DFT results

We ran r²SCAN on Ca2Mn5Sn3 (space group I4/mmm) (remark: the magnetic order is undecided) and found that its largest atom-resolved magnetic moment is 3.98 μB, its magnetization is 0.00 T, its magnitude of the spin polarization at the Fermi level is 0.0 % and its energy advantage of parallel spin alignment over the best alternative arrangement is -136.6 meV per magnetic atom.